DFT results

Calculations on CaH2 (Fm-3m) (at 1.5 GPa) with AM05 yield a calculated band gap of 0.00 eV.